First-principles data

r²SCAN run on K2RuOF4 (space group Pbam, no. 55) finished: c-axis electron effective mass = 0.22 m0
r²SCAN run on CaBi2O4 (space group R3m, no. 160) finished: conduction-band effective mass parallel to the ab plane = 0.52 m0, c-axis electron effective mass = 1.3 m0
r2SCAN+rVV10 run on Cs2Li2NpTe4 (space group C2/m) finished: electron effective mass along [010] = 3.3 m0, electron effective mass at 6° from the normal to the bc plane = 5.9 m0, electron effective mass in a direction tilted 6 degrees from the c axis = 20 m0
r²SCAN run on Ca2ZnO3 (space group Cmc21) finished: electron m* (∥ a) = 0.40 m0, electron effective mass along [010] = 0.41 m0, c-axis electron effective mass = 0.49 m0
r²SCAN run on TiSi2O6 (space group Pbca, no. 61) finished: c-axis electron effective mass = 7.6 m0, electron m* (∥ a) = 11 m0
r2SCAN+rVV10 run on CdIn4As4S (space group R3m) finished: conduction-band effective mass parallel to the ab plane = 0.027 m0, c-axis electron effective mass = 0.049 m0
r2SCAN+rVV10 run on Sr2UNpS6 (space group P2_1/c, no. 14) finished: electron mass 12° off the ab-plane normal = 2.3 m0, electron m* at 12° relative to the a axis = 2.7 m0, electron effective mass along [010] = 2.8 m0
r²SCAN run on Na3DyY2S6 (space group C2/m) finished: electron m* (∥ a) = 0.51 m0, electron effective mass along [010] = 0.51 m0, electron effective mass perpendicular to the ab plane = 0.73 m0
r2SCAN+rVV10 run on BaPb2Cl6 (space group P-31m, no. 162) finished: conduction-band effective mass parallel to the ab plane = 0.61 m0, c-axis electron effective mass = 1.5 m0
r2SCAN+rVV10 run on EuGeS3 (space group P-1) finished: electron effective mass me* at 8° to [1−10] = 1.0 m0, electron effective mass me* at 16° to [110] = 1.9 m0, electron mass 18° off the ab-plane normal = 4.7 m0
r2SCAN+rVV10 run on NaTmMgCl6 (space group P-31c, no. 163) finished: conduction-band effective mass parallel to the ab plane = 1.8 m0, c-axis electron effective mass = 18 m0
r2SCAN+rVV10 run on K3YPu2S6 (space group C2/m, no. 12) finished: electron effective mass along [010] = 14 m0
r2SCAN+rVV10 run on KCdBr2F (space group P2_1/m, no. 11) finished: electron effective mass along [010] = 0.33 m0, electron effective mass at 18° from the normal to the bc plane = 0.42 m0, electron effective mass in a direction tilted 18 degrees from the c axis = 0.53 m0
r²SCAN run on K2PuF7 (space group C2/c, no. 15) finished: electron effective mass along [010] = 12 m0, electron m* at 16° relative to the a axis = 48 m0
r2SCAN+rVV10 run on Ca4SbI5 (space group C2/m, no. 12) finished: electron effective mass along [010] = 0.31 m0, c-axis electron effective mass = 0.38 m0, effective mass of electrons normal to the (100) plane = 2.2 m0
r2SCAN+U run on Ba3CeU2O9 (space group P3m1) finished: conduction-band effective mass parallel to the ab plane = 2.6 m0